Calculated properties

formula & space group & theory & result \\
\hline
CaMg4Y & F-43m, no. 216 & PBE & volume 26.8 Å^3/atom \\
MgCdZn2Se4 & Cm, no. 8 & PBEsol & directionally averaged hole effective mass (harmonic mean) 0.326 m_0 \\